EAM (force field) gives Pd3Au3Cu2 (Immm) a mean atomic volume of 14.9 Å^3/atom.
HSE gives Cm3CdO4 (Pm-3m) (remark: not the ground state) a mean atomic volume of 15.5 Å^3/atom.
MACE-MPA-0 (machine-learned potential) gives Ag3CoTi4 (P4/mmm) a mean atomic volume of 16.2 Å^3/atom.
GGA-PBEsol gives Ga2ZnY9 (Cmmm) a calculated bandgap energy of 0.00 eV.
HSE gives BiSbGeO5 (Cm) (remark: doubtful: it includes the strain energy of another functional's geometry) a Bi2GeO5–Sb2GeO5 mixing energy (Cmc21 endmembers as reference) of 3.449 meV/atom.
GFN1-xTB (tight binding) predicts that Si11C (P-4m2) has a N(E) within ~0.4 eV of EF of 0.074 states/eV per atom.
r²SCAN predicts that the neutral Sc vacancy (V_Sc) (site 2 of 2) in GaSc2Y2N5 (R3m) (30-atom supercell) has a mean outward NN displacement Δr around the defect of 0.169 angstrom and a displacement d_max of the most displaced host atom of 0.177 angstrom.
As measured, the (111) surface of Ni (Fm-3m) has a work function of 5.35 eV (fcc, single crystal, (111) face, photoemission). GGA-PBEsol gives the (111) facet of nickel (Fm-3m) (10.0 Å thick layer) a work function φ of 5.21 eV.
PET-OMat-S (machine-learned potential) gives the (10-10) surface of LaNi2Ga (P63/mmc) (7.2 Å film) an E_surf of 1.47 J m-2.
LDA predicts that a Pb-for-Al substitution (Pb_Al) (site 2 of 2) in Al4InTe7 (Pmn21) (1/16 substitution) (remark: doubtful: it includes the strain energy of another functional's geometry) has a substitution energy E_sub of 0.56 eV.
r²SCAN predicts that the (10-10) facet of Ag2PtMg6 (P-3m1) (16.2 Å thick layer) (remark: doubtful: the cells may differ in a second way, such as a distortion that only some of them made, so their differences needn't come from the stated change) has a work function φ of 3.66 eV.
r2SCAN+rVV10 predicts that the (010) facet of CdCu2GeS3Se (Cm) (7.8 Å thick layer) has an IP of 5.78 eV.
DD-RSH-CAM gives P substituting for S (site 1 of 2) in In6TeS2Se3 (P3m1) (12.5% P) a calculated largest energy gap near the Fermi level of 0.557 eV, a calculated gap between the highest occupied and lowest unoccupied levels of 0.327 eV, a total magnetic moment per cell of 1 Bohr magnetons and a highest spin moment of any atom of 0.347 Bohr magnetons.
GGA-PBEsol predicts that the (100) facet of Ni3V (Pmmn) (6.1 Å thick layer) has a work function φ of 5.07 eV.
r²SCAN predicts that the (010) facet of Zn2SnRb2Te4 (C2/m) (8.9 Å thick layer) has an IP of 4.18 eV.
r²SCAN predicts that the neutral Fe vacancy (V_Fe) (site 1 of 3) in GaIr2Fe4Ge (P-4m2) (32-atom supercell) has a N(E) within ~0.4 eV of EF of 0.508 states/eV per atom, a spin polarization near the Fermi level of -31.52 %, a total magnetic moment per cell of 41.59 Bohr magnetons and a highest spin moment of any atom of 2.949 Bohr magnetons.